First-principles data

r2SCAN meta-GGA gives Mg2ZnSb2 [P3m1] an elastic shear modulus of 21 GPa and a Young's modulus of 54 GPa.